Computed values

Calculations on Ga2O7Si2 [P21/c, #14] with DFT (r2SCAN) yield a formation energy of -2.56 eV/atom.
With HSEsol, we obtain for Cu2KS3 [P21/c, #14] a formation energy of -0.52 eV/atom.
Calculations on Au2BaIn2 [Pnma, #62] with DFT (r2SCAN) yield a formation energy of -0.66 eV/atom.
Calculations on INd3O7 [Cmc21, #36] (non-spin-polarized) with DFT (r2SCAN) yield a formation energy of -2.64 eV/atom.
With DFT (r2SCAN), we obtain for MnNa2Se2 [Ibam, #72] a formation energy of -1.19 eV/atom.
Calculations on TlHoSe2 [R-3m] with r2SCAN+rVV10 yield a formation energy of -1.61 eV/atom.
Calculations on Er3GaS6 [Pnnm, #58] with DFT (r2SCAN) yield a formation energy of -1.96 eV/atom.
Measurements on CaHg3 (P63/mmc) find a formation enthalpy of -180 kJ/mol, or -0.466 eV/atom (298 K, Knudsen effusion mass spectrometry). With DFT (r2SCAN), we obtain for CaHg3 [P63/mmc] a formation energy of -0.43 eV/atom.
With DFT (r2SCAN), we obtain for RbCdAuS2 [Pcca] a formation energy of -0.85 eV/atom.
Calculations on Bi2SbTe3 [P-3m1] with rev-vdW-DF2 yield a formation energy of -0.18 eV/atom.
With DFT (r2SCAN), we obtain for ScRh36Sn23 [R3] a formation energy of -0.36 eV/atom.
With DFT (r2SCAN), we obtain for Gd2N3Zr [P-3m1, #164] a formation energy of -1.85 eV/atom.